I6PbSn (space group No. 146), -2.4% uniaxial strain along [11-20], other dimensions held
functional: r2SCAN+D3(BJ)
average nearest-neighbor distance: 2.926 angstrom
shortest I nearest-neighbour distance: 2.881 angstrom
first-shell I bond distance (max.): 3.234 angstrom